Simulation summary

YNi2Si2 (I4/mmm)
functional: r²SCAN
density: 5.89 g/cm³
energy above competing phases: -60 meV/atom
cohesive energy: 5.43 eV/atom
states at Fermi level: 0.58 per eV per atom

Cs3SeS2 (P-62m)
functional: r²SCAN
net moment: 0.0 μB per atom

Nb4TcRu3 (Im-3m)
functional: PBE
volume: 16 Å³ per atom

CaAlGe (I4_1md)
functional: r²SCAN
volume: 23 Å³ per atom

Tl2GeS3 (P-1)
functional: r²SCAN
net moment: 0.0 μB per atom

KMgCl3 (potassium magnesium trichloride) (Pnma)
functional: r2SCAN+rVV10
energy of formation: -2.3 eV per atom

Mn4Ni3Pd5 (Pmmm)
functional: PBE
energy of formation: -0.2 eV per atom

LaRuSi (P4/nmm)
functional: r2SCAN+rVV10
density: 6.98 g/cm³
energy above competing phases: -29 meV/atom
cohesive energy: 6.08 eV/atom
states at Fermi level: 0.73 per eV per atom